Calculated properties

Within DFT-r2SCAN, the (1 0 0) facet of TiIrSbO6 (P4_2nm) is found to have a γ_surf of 1.5 J m-2.